## high-temperature tetragonal niobium oxyphosphate, Si substituting for P (SiP), substitution level 1/4
WC results
remark: doubtful
total spin magnetic moment of the cell: 0.002 Bohr magnetons
largest local magnetic moment (spin contribution): 0.000 Bohr magnetons